DFT results

## Ca1 Nb2 O4 in Pbcm, orthorhombic
HSE results
calculated band gap: 2.17 eV

## vanadium monoxide (VO) in Pmmn, orthorhombic, temperature: 300, mass of: V, mass: 24.3
Boltzmann equation in the hybrid HSE06, with V's mass set to 24.3 results
mean width of the phonons, as a share of their frequency, at 300 K by the Boltzmann equation in HSE06, with one element's mass changed: 0.40 %
share of the lattice thermal conductivity that is tunnelling between modes at 300 K by the Boltzmann equation in HSE06, with one element's mass changed: 0.00 %
share of the heat-carrying phonons' scattering that is by four-phonon collisions at 300 K by the Boltzmann equation in HSE06, with one element's mass changed: 10.0 %
free path beyond which half of the heat is carried at 300 K by the Boltzmann equation in HSE06, with one element's mass changed: 44.9 nm

## TiRhPt6BeSi in Imm2
r²SCAN results
formation energy: -0.79 eV per atom

## CdBe4Te5 in P-4m2
r²SCAN+rVV10 results
density: 5.31 g/cm³
energy above competing phases: 35 meV/atom
cohesive energy: 3.38 eV/atom